First-principles data

* orthorhombic PtRhV (space group Amm2, orthorhombic): DFT (r2SCAN) volume 14.0 Å³/atom
* C10H14AuF3N5O2P (space group P-1): r2SCAN+rVV10 volume 10.3 Å³/atom